Computed values

Within rev-vdW-DF2, MoOI4/MoSi2(110) (tetragonal phase, Mo/Si-terminated) is found to have a d_min(Mo–Si), adsorbate Mo to surface Si of 2.47 Å, a shortest bond from adsorbate Mo to surface Mo of 2.75 Å, a d_min(I–Mo), adsorbate I to surface Mo of 2.79 Å, a d_min(I–Si), adsorbate I to surface Si of 2.94 Å, a d_min(O–Si), adsorbate O to surface Si of 1.74 Å and a d_min(O–Mo), adsorbate O to surface Mo of 2.08 Å.